1. tetragonal Cr$_{2}$B, point defect Ga$_{B}$, 1-in-8 replacement: PET-MAD-S 1.6 (machine-learned potential) substitution energy E$_{sub}$ 2.95 eV
2. AuCo$_{4}$Zr [F$\bar{4}$3m], point defect Pt$_{Co}$, 1-in-16 replacement: PBEsol substitution energy E$_{sub}$ -0.59 eV